r²SCAN gives a Zn atom (bonded to 5 O; 3.33 Å from the defect) at an O vacancy holding one H (charge +1; as H on metal; the missing O was bonded to 2 In and 2 Zn; nearest metals Zn at 1.8 Å, In at 2.2 Å, In at 2.2 Å, Zn at 2.9 Å and Zn at 3.5 Å) in non-crystalline In–Ga–Zn oxide with [In]:[Ga]:[Zn] = 5:1:3 (remark: such values missed their lab check; a learned potential made the glass; the sign means little, as η is near 1) a C_Q (e²qQ/h) of ⁶⁷Zn of 10.7 MHz and an electric field gradient asymmetry parameter of 0.93.
HSE06 on r2SCAN geometries gives a Zn atom (bonded to 4 O; 3.78 Å from the defect) at interstitial H (charge +1; as a hydroxyl; nearest metals Zn at 2.2 Å, Zn at 2.5 Å, In at 2.7 Å, In at 2.8 Å and Zn at 2.8 Å) in amorphous indium zinc oxide with an atomic In:Zn ratio of 1:3 (remark: such values missed their lab check; a learned potential made the glass) a C_Q (e²qQ/h) of ⁶⁷Zn of 15.7 MHz.
r²SCAN gives a Zn atom (bonded to 4 O; 3.10 Å from the defect) at interstitial H (charge -1; as H on metal; nearest metals Zn at 1.6 Å, Zn at 1.8 Å, Ga at 2.5 Å, Zn at 3.1 Å and In at 3.2 Å) in non-crystalline In–Ga–Zn oxide with [In]:[Ga]:[Zn] = 1:3:6 (remark: such values missed their lab check; a learned potential made the glass; usually not the lowest form at this charge) a C_Q (e²qQ/h) of ⁶⁷Zn of 16.3 MHz and an electric field gradient asymmetry parameter of 0.17.
r²SCAN gives a Zn atom (bonded to 4 O; 3.66 Å from the defect) at an O vacancy with one H 2.8 Å away (charge -1; as H on metal; the missing O was bonded to 3 Ga; the metals nearest to the vacant site are Ga at 1.5 Å, Ga at 1.6 Å, Ga at 2.5 Å, Zn at 3.3 Å and Zn at 3.7 Å) in amorphous Ga-Zn oxide (Ga:Zn = 1:2) (remark: such values missed their lab check; a learned potential made the glass; metals trap two of the electrons, and in HSE06 such forms are almost never as stable as charge +1) a C_Q (e²qQ/h) of ⁶⁷Zn of 26.2 MHz and an electric field gradient asymmetry parameter of 0.80.
r2SCAN with semicore states predicts that a Zn atom (bonded to 4 O at 1.92 to 2.11 Å) in amorphous indium zinc oxide with an atomic In:Zn ratio of 1:1 (defect-free quenched configuration #7) (remark: such values missed their lab check; a learned potential made the glass) has a C_Q (e²qQ/h) of ⁶⁷Zn of 25.8 MHz.
HSE06 on r2SCAN geometries gives a Zn atom (bonded to 4 O; 4.00 Å from the defect) at an O vacancy holding one H (charge +1; as H on metal; the missing O was bonded to 2 Ga and 2 Zn; nearest metals Ga at 1.8 Å, Ga at 2.1 Å, Zn at 2.4 Å, Zn at 2.4 Å and Zn at 3.5 Å) in amorphous gallium zinc oxide with an atomic Ga:Zn ratio of 1:1 (remark: such values missed their lab check; a learned potential made the glass) a C_Q (e²qQ/h) of ⁶⁷Zn of 20.6 MHz.
r2SCAN with semicore states gives a Zn atom (bonded to 4 O at 1.91 to 2.08 Å) in amorphous In-Ga-Zn oxide (In:Ga:Zn = 2:1:3) (defect-free, quenched sample 6) (remark: such values missed their lab check; a learned potential made the glass) a C_Q (e²qQ/h) of ⁶⁷Zn of -12.2 MHz.
HSE06 on r2SCAN geometries predicts that a Zn atom (bonded to 5 O; to 4 O without the defect; 2.39 Å from the defect) at interstitial H (charge +1; as a hydroxyl; nearest metals Zn at 2.4 Å, In at 2.5 Å, Zn at 2.5 Å, Ga at 2.6 Å and Zn at 2.7 Å) in non-crystalline In–Ga–Zn oxide with [In]:[Ga]:[Zn] = 3:2:1 (remark: such values missed their lab check; a learned potential made the glass) has a C_Q (e²qQ/h) of ⁶⁷Zn of 18.0 MHz.
LAK on r2SCAN geometries gives a Zn atom (bonded to 4 O at 1.88 to 2.02 Å) in non-crystalline In–Ga–Zn oxide with [In]:[Ga]:[Zn] = 3:1:1 (defect-free quenched configuration #6) (remark: such values missed their lab check; a learned potential made the glass) a C_Q (e²qQ/h) of ⁶⁷Zn of 22.9 MHz.
r²SCAN predicts that a Zn atom (with a share of the trapped electrons; neighbours O at 1.96, 2.01 and 2.04 Å; nearest metal In at 2.61 Å; 1.57 Å from the defect) at an O vacancy (charge 0; the missing O was bonded to 1 In and 3 Zn; nearest metals Zn at 1.6 Å, In at 1.6 Å, Zn at 2.2 Å, Zn at 2.8 Å and In at 3.3 Å) in amorphous indium zinc oxide with an atomic In:Zn ratio of 1:2 (remark: such values missed their lab check; a learned potential made the glass; it may ionize in a larger cell) has a C_Q (e²qQ/h) of ⁶⁷Zn of 12.8 MHz and an electric field gradient asymmetry parameter of 0.82.
HSE06 on r2SCAN geometries gives a Zn atom (bonded to 4 O; 3.16 Å from the defect) at interstitial H (charge -1; as H on metal; nearest metals Ga at 1.6 Å, Zn at 2.1 Å, In at 2.8 Å, Zn at 3.0 Å and Zn at 3.2 Å) in non-crystalline In–Ga–Zn oxide with [In]:[Ga]:[Zn] = 1:2:1 (remark: such values missed their lab check; a learned potential made the glass; usually not the lowest form at this charge) a C_Q (e²qQ/h) of ⁶⁷Zn of 30.6 MHz.
r2SCAN with semicore states gives a Zn atom (bonded to 4 O at 1.93 to 2.09 Å) in amorphous indium zinc oxide with an atomic In:Zn ratio of 1:5 (defect-free quenched configuration #6) (remark: such values missed their lab check; a learned potential made the glass) a C_Q (e²qQ/h) of ⁶⁷Zn of -17.0 MHz.
LAK on r2SCAN geometries gives a Zn atom (bonded to 4 O; 2.68 Å from the defect) at an O vacancy with one H 3.6 Å away (charge -1; as H on metal; the missing O was bonded to 2 In and 2 Zn; the metals nearest to the vacant site are In at 1.8 Å, In at 2.1 Å, Zn at 2.3 Å, Zn at 2.4 Å and In at 3.5 Å) in non-crystalline In–Ga–Zn oxide with [In]:[Ga]:[Zn] = 1:1:4 (remark: such values missed their lab check; a learned potential made the glass; it may ionize in a larger cell; metals trap two of the electrons, and in HSE06 such forms are almost never as stable as charge +1; the sign means little, as η is near 1) a C_Q (e²qQ/h) of ⁶⁷Zn of -20.3 MHz.
r²SCAN gives a Zn atom (bonded to 3 O; 3.89 Å from the defect) at an O vacancy holding two H (charge +2; as one H on metal and a hydroxyl; the missing O was bonded to 2 Ga and 1 Zn; nearest metals Ga at 1.8 Å, Ga at 1.9 Å, Zn at 3.2 Å, Ga at 3.4 Å and Ga at 3.5 Å) in amorphous gallium zinc oxide with an atomic Ga:Zn ratio of 2:1 (remark: such values missed their lab check; a learned potential made the glass) a C_Q (e²qQ/h) of ⁶⁷Zn of 43.9 MHz and an electric field gradient asymmetry parameter of 0.32.
LAK on r2SCAN geometries predicts that a Zn atom (bonded to 4 O at 1.92 to 2.15 Å) in amorphous In-Ga-Zn oxide (In:Ga:Zn = 5:1:6) (defect-free, quenched sample 7) (remark: such values missed their lab check; a learned potential made the glass) has a C_Q (e²qQ/h) of ⁶⁷Zn of -23.5 MHz.
r2SCAN with semicore states predicts that a Zn atom (bonded to 4 O at 1.92 to 2.10 Å) in non-crystalline In–Ga–Zn oxide with [In]:[Ga]:[Zn] = 1:1:2 (defect-free quenched configuration #7) (remark: such values missed their lab check; a learned potential made the glass) has a C_Q (e²qQ/h) of ⁶⁷Zn of 19.1 MHz.